First-principles data

formula  space group  system  method  remark  result
tetragonal O5 Sc2 Sr3 Te1  P4/mmm  (0 0 1) surface, outermost layer a half layer of Te, subsurface Sr  r2SCAN  -  Te surface-atom displacement along the outward normal, referenced to the slab center -0.29 angstrom
rhombohedral Au1 N4 Sr8  R-3m  (0001) surface, outermost layer a half layer of Au, subsurface 4 Sr  r2SCAN+rVV10  -  mean tensile surface stress (τ11 + τ22)/2 -0.1 N/m
orthorhombic Ba1 Cu1 S3 Sc1  Cmcm  Sc-on-Cu antisite defect (ScCu), in the growth that favours it most  r2SCAN with HSE06 band edges  further charges may be stable  formation energy (charge +2, Fermi level at VBM) -0.54 eV; formation energy (charge +1, Fermi level at VBM) 1.10 eV; formation energy (charge 0, Fermi level at VBM) 2.84 eV
orthorhombic Al4 Ba1 S7  Pmn21  S-on-Al antisite defect (SAl), site 4b at 0.25 0.18 0.42  HSE06  further charges may be stable  (-1/-3) level relative to the valence band maximum 2.47 eV; (-1/-3) level's depth below the conduction band minimum 1.68 eV
tetragonal Ag1 Cu1 Se4 Sn1 Zn1  I-4  self-trapped hole (STH)  r2SCAN+rVV10  no self-trapped carrier was found  trapping energy 0.00 eV
α-SnO  P4/nmm  Sb-for-Sn substitution (SbSn)  HSE06  further charges may be stable  (+1/0) level relative to the valence band maximum 0.30 eV; (+1/0) level's depth below the conduction band minimum 0.01 eV
CaRu2Ge2  I4/mmm  dilute Nb solute  r2SCAN  it replaces Ge  dissolution energy at saturation 1.11 eV; relaxation volume ΔV_rel 5.2 Å³ per solute atom
hexagonal Al1 Ca3 Na3 P4  P63mc  (21-30) surface, outermost layer Na (out of NaCa), subsurface Ca, Na (out of NaAlP), P, P, Ca, Na, P, AlP (out of NaAlP), Ca (out of NaCa) and NaCa, from the bulk band edges  r2SCAN  -  ionization energy 2.6 eV